Q: What does HSE06 give for W3MoMn8 (space group P3m1)?
A: The density of states within about 0.4 eV of the Fermi level is 0.853 states/eV per atom.

Q: What does LDA give for Au substituting for Ni in IrNi (space group R-3m) (1 in 16)?
A: The density of states within about 0.4 eV of the Fermi level is 1.546 states/eV per atom.

Task: estimate the HISS result for a neutral Zr monovacancy (VZr) in Zr3IrGa5 (space group P31m) (27-atom cell).
Answer: density of states within about 0.4 eV of the Fermi level 0.226 states/eV per atom

Task: estimate the HSE06 result for a Br atom occupying a B lattice site (BrB) in AlB2-type zirconium diboride (1 in 16).
Answer: density of states within about 0.4 eV of the Fermi level 0.158 states/eV per atom

Task: estimate the HSE06+D3(BJ) result for Br substituting for S (site 1 of 7) in Nb2Mo2S7Se (space group P3m1) (1 in 21).
Answer: density of states within about 0.4 eV of the Fermi level 0.265 states/eV per atom

Task: estimate the rMS-RPBEl result for MgZrAuAg (space group F-43m).
Answer: density of states within about 0.4 eV of the Fermi level 0.466 states/eV per atom

Q: What does r2SCAN give for Ir substituting for Pt (4-fold site) in Ca2Pt3AlSi4 (space group C222) (1 in 9)?
A: The density of states within about 0.4 eV of the Fermi level is 0.359 states/eV per atom.

Q: What does AM05 give for a Ni atom occupying a W lattice site (NiW) in ditungsten boride (space group I4/mcm) (1 in 16)?
A: The density of states within about 0.4 eV of the Fermi level is 0.490 states/eV per atom.

Task: estimate the r2SCAN result for a Rh atom occupying a Co lattice site (RhCo) (next to 8 Al) in Co4Al3Ge (space group Pmmm) (1 in 16).
Answer: density of states within about 0.4 eV of the Fermi level 0.373 states/eV per atom, spin polarisation near the Fermi level 41.80 %, net spin moment of the cell 7.474 μB and largest spin moment on one atom 0.692 μB

Task: estimate the r²SCAN+SOC result for neutral antisite Ti on the Al sublattice (TiAl) in TiMo5PtAl (space group Pmm2) (32-atom cell).
Answer: density of states within about 0.4 eV of the Fermi level 0.856 states/eV per atom

Q: What does HSE06 give for an Ag atom occupying a Ru lattice site (AgRu) in Ru3Pt (space group P6_3/mmc) (1 in 18)?
A: The density of states within about 0.4 eV of the Fermi level is 0.787 states/eV per atom.

Q: What does HSE06 give for a neutral Sb-on-In antisite (next to 1 Sb and 5 Se) in In3SbSe2 (space group I4/mmm) (30-atom cell)?
A: The density of states within about 0.4 eV of the Fermi level is 0.269 states/eV per atom.